First-principles data

HSE06 gives an O_3≡Si• defect near the interface of SiO₂ on the polar faces of 4H-SiC (4.6 Å into the amorphous SiO2 from interface 1, the Si face, (0001), of 4H-SiC against SiO2) (remark: one site in one model; shallow levels aren't counted) a stable charge state in the p-type limit (E_F at the top of the 4H-SiC valence band) of 1 e and a stable charge state for E_F at the 4H-SiC conduction band minimum of -1 e.